Simulation summary

| formula | space group | system | theory | remark | result |
|---|---|---|---|---|---|
| Ba4Au3 | P-1 | - | DFT (PBEsol) | doubtful: it relaxed to a cell whose proportions differ from the given one's by over 8% | D(E) averaged from about 0.2 eV below to about 0.2 eV above EF 0.628 states/eV per atom; Hill shear modulus 8.57 GPa; Hill-averaged Young's modulus 22.69 GPa; νH 0.324; polycrystalline P-wave velocity 2.200 km s⁻¹; polycrystalline shear wave velocity 1.123 km s⁻¹ |
| RuCo2PtAl4 | R-3m | neutral ruthenium antisite on the platinum site (RuPt), 32-site supercell, all Δμ = 0 relative to the elemental phases | DFT (r2SCAN) | doubtful | defect formation enthalpy ΔHf 0.05 eV |
| La3Pd2Sn4(010) surface | C2/m | 4.7-Å-thick slab | DFT (PBEsol) | - | vacuum work function 3.05 eV |
| FePdNi2Pt | P1 | - | PET-OMat-S (machine-learned potential) | - | polycrystalline shear wave velocity 2.437 km s⁻¹; elastic Debye temperature θD 344.5 K |
| Pt6Ir4AlCo | Amm2 | - | DFT (LDA) | not the ground state | D(E) averaged from about 0.4 eV below to about 0.4 eV above EF 1.308 states/eV per atom; spin polarisation in the vicinity of the Fermi level -10.45 %; highest spin magnetic moment among all atomic sites 1.593 μB |
| Ta4CoAl | P4/mcc | - | DFT (PBEsol) | without LO-TO splitting | highest optical phonon frequency at Γ 507 1/cm |
| AcScTeO6 | P312 | (11-20) surface, 8.0 Å film | hybrid DFT (HSE06) | - | calculated smallest direct gap 3.950 eV |
| AlB2P3 | P3m1 | germanium at the phosphorus position (GeP) (site 4 of 6), on 1 of 18 sublattice sites | DFT (r2SCAN) | - | calculated energy separation between the highest filled and lowest empty states 0.000 eV |